## Ni2LaAsN (Cmcm, no. 63), geometry optimized at the r²SCAN level, axis convention a < c < b
r2SCAN+SOC results
⟨vF⟩: 2.94 ×10⁵ m/s

## zinc blende ZnTe, copper substitutional on zinc
DD-RSH-CAM results
remark: this charge state isn't settled
Cu–Te nearest-neighbour bond length for charge +1: 2.56 Å
copper displacement from the lattice site in the +1 charge state: 0.01 Å
Cu–Te nearest-neighbour bond length for charge 0: 2.57 Å
copper displacement from the lattice site in the 0 charge state: 0.01 Å
Cu–Te nearest-neighbour bond length for charge -1: 2.57 Å
copper displacement from the lattice site in the -1 charge state: 0.02 Å